Calculated properties

Task: estimate the r2SCAN meta-GGA result for scheelite-type AgTcO4.
Answer: computed VBM–CBM gap 1.73 eV

Q: What does GW (G0W0@r2SCAN) give for Sr2TmBiO6 [P21/c] (start: r²SCAN) (remark: 4f levels left out)?
A: The computed VBM–CBM gap is 4.61 eV.